Computed values

Compound  Symmetry  Case  Functional  E_vac − E_VBM [eV]
H10MgRb2Si2Zn2 (1 1 0)  C2/m  -  r2SCAN meta-GGA  4.5
Al2CS  Pmc21  (010) surface  r2SCAN meta-GGA  5.8
SrGeOSe2  P212121  (001) surface  r²SCAN+rVV10  5.9
Cs2I6Si (1 1 1)  Fm-3m  -  r2SCAN meta-GGA  5.6
AcAsS  Pnma  (100) surface  r2SCAN meta-GGA  5.2
HfNb2O6 (1 0 0)  P42/mnm  -  r2SCAN meta-GGA  4.8
HfMoO5 (1 0 0)  C2/c  -  r2SCAN meta-GGA  7.5
Al3O6V (0 0 1)  P2/c  -  r²SCAN+U  4.8
B2O5Ti (1 1 1)  Pbcn  -  r2SCAN meta-GGA  8.0
O8Si3Sr2 (0 0 1)  P21/c  -  r2SCAN meta-GGA  5.0
Gd3HfO5N  Cmc21  (110) surface  r2SCAN meta-GGA  4.2
BBiO3 (10-10)  R-3  -  r2SCAN meta-GGA  5.6